When a P-for-B substitution (P_B) in c-boron nitride (uncharged) is calculated with hybrid DFT (HSE06) (remark: from a small supercell, whose images affect the defect strongly), the distance from P to B (the nearest B) is 1.87 Å and the stretching force constant between P and B (the nearest B) is 16.7 eV/Å².